crystal	space group	system	theory	result
PtAgF4	Fmmm, #69	cadmium-for-silver substitution, 1 in 4	DFT (PBEsol)	electronic density of states near the Fermi level (within about 0.4 eV) 0.924 states/eV per atom
Mo4SSe3Te4	P1, #1	neutral sulfur-on-molybdenum antisite defect (next to 2 S, 2 Se and 2 Te), 24-atom cell	r2SCAN+rVV10	mean outward NN displacement Δr around the defect 0.192 Å; largest host-atom relaxation distance 0.668 Å